DFT results

Q: What does r2SCAN give for V2Ag3Au5 (space group #38)?
A: The magnetic moment is 0.5 μB/atom.

Q: What does r2SCAN+rVV10 give for ScTiFe4 (space group #216) (remark: doubtful)?
A: The magnetic moment is 1.1 μB/atom.